Simulation summary

- Nb2MoGe (space group No. 40): isotropic Eliashberg theory in r2SCAN isotropic Migdal–Eliashberg critical temperature 1.2 K
- KNbTe2 (space group No. 194): PBEsol total magnetic moment per atom 0.00 μ_B/atom
- Ca2SeS (space group R-3m): HSE06 calculated energy band gap 3.09 eV
- NiPd2Be3 (space group No. 123): r²SCAN mean atomic volume 10.3 Å^3/atom